Crystal; Space group; System; lab value; Method; Result
GaTaF₆; Fm3̄m; -; -; r2SCAN meta-GGA; computed band gap 4.5 eV
PNS2; C2221; -; -; r2SCAN+rVV10; "crystal density 2.40 g/cm^3; E_coh per atom 3.80 eV atom⁻¹"
potassium tetrachloroiodate; I4/mcm; -; -; r2SCAN meta-GGA; high-frequency dielectric constant ε_∞ (r2SCAN) 3.46
BaPt₃Ge; P4mm; -; -; PBEsol with the coupling to phonons; linear specific heat coefficient 2.40 mJ/(mol K²)
YScSe₂; R3̄m; -; -; PBEsol with the coupling to phonons; linear specific heat coefficient 9.62 mJ/(mol K²)
magnesium metagermanate ilmenite; -; -; -; r2SCAN meta-GGA; "electron density-of-states effective mass 0.36 m_0; electron effective mass in the lightest direction 0.35 m_0; heaviest principal electron mass 0.40 m_0; vertical energy gap from the conduction band edge to the next band up 3.01 eV; DOS effective mass m_d* for holes 10.88 m_0; lowest hole effective mass in any crystal direction 2.94 m_0"
fluorite-type nickel disilicide; -; -; formation enthalpy -92.9 kJ/mol (298 K); r2SCAN meta-GGA; formation energy -0.4 eV atom⁻¹
PtS; P42/mmc; -; -; r2SCAN+D4, averaged at 300 K; ⟨m_h*⟩ 0.81 m_0
Tl₃Ag₂BiTe₄; C2/m; -; -; r2SCAN+rVV10; total magnetic moment per atom 0.0 μB per atom
CaIn₂Te₄; Cccm; -; -; r2SCAN+rVV10; mean atomic volume 34 Å^3/atom
Sc₆OsTe₂; P6̄2m; -; -; r2SCAN meta-GGA; "rms Fermi velocity 1.77 10⁵ m/s; plasma frequency anisotropy ω_p,max/ω_p,min 1.29"
NaPtAg; F4̄3m; -; -; r2SCAN meta-GGA; mean atomic volume 22 Å^3/atom
InGa₂AsP₂; Imm2; -; -; HSE06 hybrid DFT; computed smallest direct gap 1.60 eV
cubic cesium hexabromopalladate(IV); -; gap: HSE06, wavelength: 589, thickness: 500; -; r2SCAN with independent particles and HSE06's gap, at 589 nm; "real refractive index (589 nm) 2.78; birefringence at 589 nm 0.000"
Sr₃Nb₆Si₄O₂₆; Cm; -; -; r2SCAN meta-GGA; computed smallest direct gap 3.28 eV
KBa₂Cu₃P₃; P6̄m2; -; -; DFT (PBEsol); mean atomic volume 22 Å^3/atom